Computed values

| Formula | Case | Functional | Remark | Highest occupied electronic level measured from that of the polar Pca2_1 film, with energies lined up at the anions [eV] | CBO with respect to the polar Pca21 film, aligned at the anions [eV] |
|---|---|---|---|---|---|
| antipolar HfO2, orthorhombic, SG 61 (Pbca) | epitaxial constraint: polar phase (101), biaxial strain -1%, orientation chosen by lowest energy for this phase | HSE06 on r2SCAN+rVV10 geometries | not checked against measurements | -0.11 | -0.20 |
| strontium-doped ZrO2, monoclinic P21/c polymorph, 3.12% cation-site substitution, 1.56% of O sites vacant as compensation | Zr31SrO63 SQS supercell, one configuration, matched to the polar phase's (001) plane at +1% biaxial strain, own lowest-energy orientation | HSE06 on r2SCAN+rVV10 geometries | not checked against measurements | -0.05 | 0.15 |
| Ce-substituted Hf0.5Zr0.5O2 (monoclinic, P21/c) with a Ce cation fraction of 6.25% | Hf15Zr15Ce2O64 SQS supercell, one configuration, matched to the polar phase's (001) plane at 0% biaxial strain, own lowest-energy orientation | HSE06 on r2SCAN+rVV10 geometries | not checked against measurements | -0.07 | 0.10 |
| tetragonal polymorph of ZrO2 (P42/nmc) with titanium replacing 6.25% of the host cations | Zr30Ti2O64 SQS supercell, one configuration, matched to the polar phase's (001) plane at +1% biaxial strain, own lowest-energy orientation | HSE06 on r2SCAN+rVV10 geometries | not checked against measurements; the tetragonal cell is distorted, and is tetragonal only on average | -0.16 | 0.34 |
| Sc:ZrO2 in the antipolar Pbca phase, 6.25 cation% Sc, with compensating V_O on 1.56% of O sites | Zr30Sc2O63 SQS supercell, one configuration, matched to the polar phase's (001) plane at -2% biaxial strain, own lowest-energy orientation | HSE06 on r2SCAN+rVV10 geometries | not checked against measurements | -0.17 | -0.08 |
| orthorhombic antipolar HfO2 (space group No. 61, Pbca) containing silicon on 6.25% of its cation sites | Hf30Si2O64 SQS supercell, one configuration, matched to the polar phase's (001) plane at +1% biaxial strain, own lowest-energy orientation | HSE06 on r2SCAN+rVV10 geometries | not checked against measurements; the polar phase is strongly distorted | 0.12 | -0.44 |
| aluminum-doped Hf0.5Zr0.5O2, monoclinic P21/c polymorph, 6.25% cation-site substitution, 1.56% of O sites vacant as compensation | Hf15Zr15Al2O63 SQS supercell, one configuration, matched to the polar phase's (001) plane at -3% biaxial strain, own lowest-energy orientation | HSE06 on r2SCAN+rVV10 geometries | not checked against measurements | -0.04 | -0.04 |
| Si-substituted ZrO2 (monoclinic, P21/c) with a Si cation fraction of 6.25% | Zr30Si2O64 SQS supercell, one configuration, matched to the polar phase's (001) plane at -1% biaxial strain, own lowest-energy orientation | HSE06 on r2SCAN+rVV10 geometries | not checked against measurements; the monoclinic phase is strongly distorted | -0.14 | 0.03 |
| monoclinic (P21/c) Hf0.5Zr0.5O2 with Mg on 3.12% of the cation sites and compensating vacancies on 1.56% of the O sites | clamped to the polar phase's (001) plane at 0% biaxial strain, in its own lowest orientation, one quasi-random Zr16Hf15MgO63 cell | HSE06 on r2SCAN+rVV10 geometries | not checked against measurements | -0.06 | 0.13 |
| Pca2₁ Hf0.5Zr0.5O2 with 6.25% Sc on cation sites, compensated by vacancies on 1.56% of O sites | Hf15Zr15Sc2O63 SQS supercell, one configuration, matched to the polar phase's (111) plane at 0% biaxial strain, own lowest-energy orientation | HSE06 on r2SCAN+rVV10 geometries | not checked against measurements | 0.00 | 0.00 |
| barium-doped HfO2, monoclinic P21/c polymorph, 3.12% cation-site substitution, 1.56% of O sites vacant as compensation | Hf31BaO63 SQS supercell, one configuration, matched to the polar phase's (111) plane at -2% biaxial strain, own lowest-energy orientation | HSE06 on r2SCAN+rVV10 geometries | not checked against measurements; the monoclinic phase is strongly distorted | -0.01 | 0.28 |
| tetragonal polymorph of HfO2 (P42/nmc) with titanium replacing 6.25% of the host cations | Hf30Ti2O64 SQS supercell, one configuration, matched to the polar phase's (111) plane at -1% biaxial strain, own lowest-energy orientation | HSE06 on r2SCAN+rVV10 geometries | not checked against measurements; the tetragonal cell is distorted, and is tetragonal only on average | -0.09 | 0.34 |
| Ti-substituted Hf0.5Zr0.5O2 (monoclinic, P21/c) with a Ti cation fraction of 6.25% | Hf15Zr15Ti2O64 SQS supercell, one configuration, matched to the polar phase's (001) plane at -2% biaxial strain, own lowest-energy orientation | HSE06 on r2SCAN+rVV10 geometries | not checked against measurements | -0.08 | -0.01 |
| tetragonal (P42/nmc) Hf0.5Zr0.5O2 with Ca on 3.12% of the cation sites and compensating vacancies on 1.56% of the O sites | clamped to the polar phase's (111) plane at 0% biaxial strain, in its own lowest orientation, one quasi-random Zr16Hf15CaO63 cell | HSE06 on r2SCAN+rVV10 geometries | not checked against measurements | -0.07 | 0.46 |
| La:Hf0.5Zr0.5O2 in the antipolar Pbca phase, 6.25 cation% La, with compensating V_O on 1.56% of O sites | Hf15Zr15La2O63 SQS supercell, one configuration, matched to the polar phase's (111) plane at -3% biaxial strain, own lowest-energy orientation | HSE06 on r2SCAN+rVV10 geometries | not checked against measurements | 0.03 | -0.25 |
| antipolar orthorhombic (Pbca) ZrO2 with Al on 6.25% of the cation sites and compensating vacancies on 1.56% of the O sites | clamped to the polar phase's (111) plane at +2% biaxial strain, in its own lowest orientation, one quasi-random Zr30Al2O63 cell | HSE06 on r2SCAN+rVV10 geometries | not checked against measurements; the polar phase is strongly distorted | 0.02 | 0.10 |
| Pca2₁ HfO2 with 3.12% Ca on cation sites, compensated by vacancies on 1.56% of O sites | Hf31CaO63 SQS supercell, one configuration, matched to the polar phase's (111) plane at +3% biaxial strain, own lowest-energy orientation | HSE06 on r2SCAN+rVV10 geometries | not checked against measurements | 0.00 | 0.00 |
| polar orthorhombic (Pca21) HfO2 with Mg on 3.12% of the cation sites and compensating vacancies on 1.56% of the O sites | clamped to the polar phase's (111) plane at +1% biaxial strain, in its own lowest orientation, one quasi-random Hf31MgO63 cell | HSE06 on r2SCAN+rVV10 geometries | not checked against measurements | 0.00 | 0.00 |
| calcium-doped tetragonal ZrO2 (space group P42/nmc) with Ca on 3.12% of its cation sites and compensating vacancies on 1.56% of its O sites | Zr31CaO63 SQS supercell, one configuration, matched to the polar phase's (001) plane at -2% biaxial strain, own lowest-energy orientation | HSE06 on r2SCAN+rVV10 geometries | not checked against measurements | -0.02 | 0.41 |
| Ge-substituted Pca2₁ Hf0.5Zr0.5O2, 6.25% of cation sites | Hf15Zr15Ge2O64 SQS supercell, one configuration, matched to the polar phase's (111) plane at 0% biaxial strain, own lowest-energy orientation | HSE06 on r2SCAN+rVV10 geometries | not checked against measurements | 0.00 | 0.00 |
| gadolinium-doped ZrO2, monoclinic P21/c polymorph, 6.25% cation-site substitution, 1.56% of O sites vacant as compensation | Zr30Gd2O63 SQS supercell, one configuration, matched to the polar phase's (001) plane at 0% biaxial strain, own lowest-energy orientation | HSE06 on r2SCAN+rVV10 geometries | not checked against measurements; 4f levels left out | -0.09 | 0.11 |
| Y:ZrO2 in the antipolar Pbca phase, 6.25 cation% Y, with compensating V_O on 1.56% of O sites | Zr30Y2O63 SQS supercell, one configuration, matched to the polar phase's (111) plane at 0% biaxial strain, own lowest-energy orientation | HSE06 on r2SCAN+rVV10 geometries | not checked against measurements | -0.10 | 0.00 |
| tetragonal polymorph of HfO2 (P42/nmc) with cerium replacing 6.25% of the host cations | Hf30Ce2O64 SQS supercell, one configuration, matched to the polar phase's (111) plane at +2% biaxial strain, own lowest-energy orientation | HSE06 on r2SCAN+rVV10 geometries | not checked against measurements; the tetragonal cell is distorted, and is tetragonal only on average | -0.06 | 0.03 |
| polar orthorhombic (Pca21) Hf0.5Zr0.5O2 with Ga on 6.25% of the cation sites and compensating vacancies on 1.56% of the O sites | clamped to the polar phase's (111) plane at +1% biaxial strain, in its own lowest orientation, one quasi-random Hf15Zr15Ga2O63 cell | HSE06 on r2SCAN+rVV10 geometries | not checked against measurements | 0.00 | 0.00 |